When Pd$_2$Cd$_3$ in P$\bar{3}$m1, #164 is calculated with HSE03, the calculated bandgap is 0.00 eV. We ran N12-SX on AgCdI3 in C2/m and found that its calculated bandgap is 2.44 eV. When Sr$_2$K$_2$AsPO$_8$ in Amm2, #38 is calculated with DD-RSH-CAM+SOC, the calculated bandgap is 8.50 eV. When SrCaS2 in R-3m (+2% biaxial strain in the (10-10) plane) is calculated with DFT-r2SCAN, the calculated bandgap is 2.80 eV.